rev-vdW-DF2 predicts that the band of the Si-O stretch of O bonded to Hf and Si (mixed with the Hf-O stretch of O bonded to Hf and Si; O-C stretch of CH3 bonded to O; one mode per cell) at the reacting site before the step O-Hf(OMe)3* + H2O → O-Hf(OH)(OMe)2* + MeOH (earlier: Hf(OMe)4 monomer binds at O-H and loses OMe as MeOH) on α-cristobalite SiO2(101) with 4.9 single silanols per nm² (1.6 nm² cell) has a d_avg of the bonds involved in the stretching mode of 1.616 Å.